Task: estimate the DFT (r2SCAN) result for a (2 1 0)-oriented surface of Be2Si2As3P [C2].
Answer: surface formation energy 1.1 J/m^2

Task: estimate the DFT (r2SCAN) result for a (0 1 0)-oriented surface of LiLu2O2(BO3) [Pbam].
Answer: surface formation energy 1.1 J/m^2